Calculated properties

We ran optB88-vdW on Ta5C3As2 (space group R-3m) (remark: doubtful: it includes the strain energy of another functional's geometry) and found that its ΔE_f is -0.58 eV atom⁻¹. We ran MACE-MPA-0 (machine-learned potential) on Sc5AsS4 (space group Immm) and found that its bulk modulus B is 99 GPa. We ran AM05 on Ba2PtNiZn6 (space group Fm-3m) (remark: doubtful: it includes the strain energy of another functional's geometry) and found that its ΔE_f is -0.27 eV atom⁻¹. When GaIn4As2Sb3 (space group I-4m2) (uniaxially strained by +1% along [100]) is calculated with vdW-DF2, the energy difference ΔE with respect to the unstrained lattice is 0.331 meV per atom and the uniaxial stress σ (positive in tension) is 0.375 GPa. We ran rVV10 on C5H9Br4Hg2NO2 (space group P1) (remark: doubtful: the cell isn't fully relaxed; without LO-TO splitting) and found that its highest Γ-point phonon frequency is 3250 cm-1. We ran r2SCAN meta-GGA on W9Nb2 (space group C2/m) and found that its avg. NN distance at the W site (8 neighbors) is 2.763 Å. When a freestanding sheet of SnGeS4 (in the SnGeSe4 lattice) is calculated with PBEsol+D3, the computed bandgap is 1.03 eV. We ran r2SCAN meta-GGA on SiSn (space group P63mc) and found that its bulk modulus B is 64 GPa. When CsNa2AsO4 (space group I-42m) is calculated with MACE-MPA-0+D3(BJ) (machine-learned potential), the Voigt–Reuss–Hill shear modulus is 22.01 GPa, the E_Hill is 56.87 GPa, the elastic modulus C11 is 87.64 GPa, the elastic modulus C12 is 35.41 GPa, the elastic modulus C13 is 30.01 GPa and the elastic modulus C33 is 55.78 GPa. We ran r2SCAN+D3(BJ) on CF5NS2 (space group P-1) and found that its computed minimum direct energy gap is 3.575 eV. When VNi7 (space group P-6m2) (in the HfNi7 lattice) is calculated with DFT (PBEsol), the magnetic moment is 0.07 Bohr magnetons per atom. When In5P2As2Sb (space group C2) is calculated with HSE06 hybrid DFT, the computed minimum direct energy gap is 0.654 eV.